Calculated properties

We ran HSE06 hybrid DFT on Si on Al's site next to Zr on Al's site in alpha-Al2O3 [R-3c] (charge +1, spin 1/2, about C1 symmetry, nucleus: Al with 6 O at 1.84 to 1.98 Å, 3.66 Å from the atom with the most spin) (remark: this charge is never the stable one; the isotropic part lacks core polarization) and found that its ²⁷Al Fermi contact coupling A<sub>iso</sub> is 10.8 MHz and its ²⁷Al anisotropic hyperfine constant b (A∥ = a + 2b) is 0.74 MHz.
When C on N's site next to C on N's site in wurtzite AlN [P63mc] (charge +1, spin 1/2, about Cs symmetry, nucleus: Al with 3 N at 1.86 to 1.91 Å and 1 C at 2.16 Å, 2.16 Å from the atom with the most spin, mean of 2 alike) is calculated with PBEsol on HSE06 geometries (remark: this charge is never the stable one; the isotropic part lacks core polarization), the ²⁷Al Fermi contact coupling A<sub>iso</sub> is 71.1 MHz and the ²⁷Al anisotropic hyperfine constant b (A∥ = a + 2b) is 8.51 MHz.